DFT results

Sc2Sn (#194), 119Sn Mössbauer spectrum / r²SCAN / isomer shift against CaSnO3 or SnO2 (Sn): 1.68 mm/s / quadrupole splitting (Sn): -0.22 mm/s / field gradient Vzz (Sn): 2.65 ×10²¹ V/m² / field gradient's asymmetry (Sn): 0.00
RhPdAuSn (#216), 119Sn Mössbauer spectrum / r²SCAN / isomer shift against CaSnO3 or SnO2 (Sn): 1.46 mm/s / quadrupole splitting (Sn): 0.00 mm/s